First-principles data

Calculations on a slab model of the (101) surface of Al1 Pd4 Sc5 (about 10 Å thick ({510} on the underlying cubic axes), with Au for the outermost Pd) with hybrid DFT (HSE06) yield an average DOS within approximately ±0.2 eV of the Fermi level of 0.527 states/eV per atom.